1. Br(ads) on amorphous Al2O3, OH coverage 7.2 groups/nm², at an adsorbate coverage of 0.90 per square nanometre: HSE06-D3//r²SCAN+rVV10 (remark: not checked against measurements; one small patch, and a learned potential made the glass; the surface is metastable, as it has a lower form) adsorption energy, negative when adsorption is favourable -0.87 eV, adsorption energy relative to ½ Br2 0.29 eV
2. Al(Me-amd)Cl2 adsorbed on Al-terminated RuAl(100), Me-amd: N,N'-dimethylacetamidinate: r²SCAN+rVV10//rev-vdW-DF2 (remark: the same calculation in rev-vdW-DF2 missed its lab check) surface binding energy of the adsorbate, E_b (negative if bound) -2.46 eV, formation energy relative to Al(s), CH4(g), NH3(g), HCl(g) and H2(g) -1.07 eV
3. octafluorocyclobutane adsorbed on amorphous SiO2 with 4.1 OH per nm², 0.69 intact molecules per nm²: ωB97M-V//r²SCAN+rVV10 (remark: the same calculation in r2SCAN+rVV10 missed its lab check; one small patch, and a learned potential made the glass; the surface is metastable, as it has a lower form) adsorption energy, negative when adsorption is favourable -0.61 eV
4. CH2 adsorbate on non-crystalline HfO2 with an areal density of 6.7 OH groups per nm², 0.84 intact molecules per nm²: ωB97M-V//r²SCAN+rVV10 (remark: not checked against measurements; one small patch, and a learned potential made the glass; at best metastable, as a reacted form is lower in r2SCAN+rVV10; a bond of the surface opens) adsorption energy, negative when adsorption is favourable -2.61 eV
5. AlHMe2 adsorbed on bare Ge(100), with buckled dimers (p(2×2)), 0.78 intact molecules per nm²: ωB97M-V//r²SCAN+rVV10 (remark: the same calculation in r2SCAN+rVV10 missed its lab check; counts from the monomer, though the vapour can be largely dimers; at best metastable, as a reacted form is lower in r2SCAN+rVV10) adsorption energy, negative when adsorption is favourable -1.10 eV
6. C2H6 on 1 ML H-capped 4H-SiC(0001) (one H atop each top Si), 1.02 intact molecules per nm²: r²SCAN+rVV10 (remark: not checked against measurements) adsorption energy, negative when adsorption is favourable -0.14 eV
7. Hf(NEtMe)4 adsorbed on Si(100)-(2×1), with one H on each dimer atom, coverage 0.42 per nm², intact: r²SCAN+rVV10 (remark: not checked against measurements) adsorption energy, negative when adsorption is favourable -0.71 eV
8. H2O on unpassivated, bare Ru(0001), 0.99 intact molecules per nm²: vdW-DF2 (remark: the same calculation in r2SCAN+rVV10 missed its lab check) adsorption energy, negative when adsorption is favourable -0.44 eV
9. dicobalt hexacarbonyl tert-butylacetylene adsorbed on Mo(110), with half a layer of O in threefold hollows (2×1), 0.55 intact molecules per nm²: rev-vdW-DF2 (remark: not checked against measurements; at best metastable, as a reacted form is lower in r2SCAN+rVV10) adsorption energy, negative when adsorption is favourable -1.32 eV
10. W(CO)6 adsorbed on freestanding graphene, 0.77 intact molecules per nm²: r²SCAN+rVV10 (remark: not checked against measurements) adsorption energy, negative when adsorption is favourable -0.41 eV
11. N2 adsorbed on the Si-terminated NiSi2(111) surface: rev-vdW-DF2 (remark: this method missed its lab check) surface binding energy of the adsorbate, E_b (negative if bound) -0.09 eV, formation energy ΔE_f with respect to gaseous NH3 and H2 1.59 eV
12. SiH3(NMe2) adsorbed on bare NiAl(110), 1.08 intact molecules per nm²: rev-vdW-DF2 (remark: the same calculation in r2SCAN+rVV10 missed its lab check) adsorption energy, negative when adsorption is favourable -1.64 eV